crystal & space group & case & method & remark & surface energy [J/m2] & experiment \\
\hline
monoclinic BiIn3Se6 (010) & P2_1/m, No. 11 & 4.1 Å film & r2SCAN+rVV10 & - & 0.34 & - \\
tetragonal K2LaReN4 (100) & I-4, No. 82 & 6.1 Å film & r2SCAN+SOC & doubtful: it includes the strain energy of another functional's geometry & 0.19 & - \\
tetragonal Fe3Co3Ni (110) & I4mm, No. 107 & 6.9 Å film & PET-OMat-S (machine-learned potential) & - & 2.53 & - \\
orthorhombic Ga2STe2 (100) & Imm2, No. 44 & 8.2 Å film & PET-OMAD-S (machine-learned potential) & - & 0.34 & - \\
Ti8Ta & I4/mmm & (110) surface, 18.4 Å film & HSE & doubtful: it includes the strain energy of another functional's geometry & 1.82 & - \\
VTi3C3N & R3m & (11-20) surface, 4.5 Å film & MS-B86bl & doubtful: it includes the strain energy of another functional's geometry & 3.46 & - \\
Nb2W2Mo & Fmm2 & (110) surface, 7.8 Å film & r2SCAN+SOC & doubtful: it includes the strain energy of another functional's geometry & 3.21 & - \\
K2BeO2 & P21/c & (010) surface, 5.7 Å film & MACE-MPA-0 (machine-learned potential) & - & 0.34 & - \\
η-AuSn4 (010) & Ccce, No. 68 & 5.9 Å film & r2SCAN+D3(BJ)+SOC & - & 0.55 & - \\
rhombohedral SrNiH6 (11-20) & R-3m, No. 166 & 4.7 Å film & HSE & - & 0.48 & - \\
trigonal TiSi2C3 (11-20) & P3m1, No. 156 & 7.8 Å film & r2SCAN+rVV10 & - & 2.60 & - \\
trigonal AuAg2In (10-10) & P-3m1, No. 164 & 13.1 Å film & HSEsol & doubtful: it includes the strain energy of another functional's geometry & 0.55 & - \\
tetragonal FeCoPt (100) & I4mm, No. 107 & 6.7 Å film & GGA-PBEsol & - & 2.42 & - \\
orthorhombic Rb2PdP2 (100) & Cmcm, No. 63 & 13.0 Å film & r²SCAN & - & 0.37 & - \\
cubic WIr3 (111) & Pm-3m, No. 221 & 6.7 Å film & SOGGA & - & 2.94 & - \\
rhombohedral RuPt (10-11) & R-3m, No. 166 & 4.7 Å film & r²SCAN & - & 2.28 & - \\
orthorhombic Sr2Zn3 (110) & Cmce, No. 64 & 9.9 Å film & GGA-PBEsol & - & 0.66 & - \\
Pd (palladium) & - & (111) surface, 17.9 Å film & r2SCAN+rVV10 & doubtful: it includes the strain energy of another functional's geometry & 1.85 & Pd (fcc, Fm-3m): mean surface energy = 2.1 J/m² \\
Ti3TaNb2Ru6 & P-3m1 & (10-10) surface, 7.6 Å film & HSE & doubtful: it includes the strain energy of another functional's geometry & 2.63 & - \\
tetragonal Ba4AgIn (101) & P4/mmm, No. 123 & 15.9 Å film & SOGGA & doubtful: it includes the strain energy of another functional's geometry & 0.51 & - \\
FeCo5Al6 & Cmmm & (010) surface, 18.0 Å film & SevenNet-0 (machine-learned potential) & - & 2.05 & - \\
Rb2YScS4 & P-3m1 & (11-20) surface, 9.8 Å film & DFT-LDA & doubtful: it includes the strain energy of another functional's geometry & 0.69 & - \\
orthorhombic Mg2Rh3In (010) & Cmmm, No. 65 & 13.2 Å film & DFT-LDA & doubtful: it includes the strain energy of another functional's geometry & 1.93 & - \\
trigonal AuAgCuIn (11-20) & P3m1, No. 156 & 7.5 Å film & r²SCAN & - & 0.60 & - \\
rhombohedral InGaAl3Sb5 (11-20) & R3m, No. 160 & 6.6 Å film & GGA-PBEsol & - & 0.57 & - \\
NiVO4 & C2/c & (110) surface, 13.6 Å film & BLYP & doubtful: it includes the strain energy of another functional's geometry & 0.69 & - \\
orthorhombic SnO (stannous oxide) & P2_12_12_1, No. 19 & (010) surface, 5.4 Å film & GGA-PBEsol & - & 0.37 & - \\
cubic MgYScAl (110) & F-43m, No. 216 & 10.0 Å film & vdW-DF3-opt2 & doubtful: it includes the strain energy of another functional's geometry & 1.30 & - \\
tetragonal Y2Ti2O5S2 (YTOS) & I4/mmm, No. 139 & (101) surface, 7.4 Å film & HSE & - & 0.97 & - \\
Sc2Cu2Zn & P4/mbm & (100) surface, 7.0 Å film & r²SCAN & - & 1.55 & - \\
monoclinic Fe2Pt2Ni3 (100) & C2/m, No. 12 & 8.1 Å film & BEEF-vdW & doubtful: it includes the strain energy of another functional's geometry & 2.17 & - \\
cubic IrPtSi (110) & F-43m, No. 216 & 9.9 Å film & vdW-DF & doubtful: it includes the strain energy of another functional's geometry & 1.83 & - \\